{"formula": "Mn diffusion along the Σ5 (210)[001] symmetric tilt grain boundary in fcc Ir", "xc": "RPBE", "remark": "the same calculation in r2SCAN missed its lab check", "Ea along [001], with any defect formation energy included [eV]": 2.33, "Ea along [1-20], with any defect formation energy included [eV]": 2.72, "activation energy in the easiest direction minus the bulk value [eV]": -1.65, "segregation-corrected activation energy difference, Qgb + E_seg − Q_bulk (easiest direction) [eV]": -1.71}
{"formula": "Ta diffusion along the Σ7 (321)[-111] symmetric tilt grain boundary in fcc Rh", "xc": "DFT (r2SCAN)", "remark": "this method missed its lab check", "Ea along [-111], with any defect formation energy included [eV]": 1.96, "Ea along [1-45], with any defect formation energy included [eV]": 2.09, "activation energy in the easiest direction minus the bulk value [eV]": -1.75, "segregation-corrected activation energy difference, Qgb + E_seg − Q_bulk (easiest direction) [eV]": -1.81}
{"formula": "volume diffusion of silicon in ruthenium", "xc": "RPBE", "remark": "the same calculation in r2SCAN missed its lab check", "Q = E_f + Em (E_f = 0 if no defect must form) [eV]": 4.02}